First-principles data

crystal, space group, functional, VRH shear modulus G [GPa], Hill-averaged Young's modulus [GPa], c11 [GPa], c12 [GPa], c13 [GPa], c33 [GPa]
RuAl5Cu2, P-6m2, PET-OMat-S (machine-learned potential), 22.16, 62.04, 179.3, 94.35, 68.37, 130.7
Ir5 Sc4 Y1, P4/mmm, PET-OMat-S (machine-learned potential), 62.54, 165.1, 218.7, 116.3, 119.5, 227.7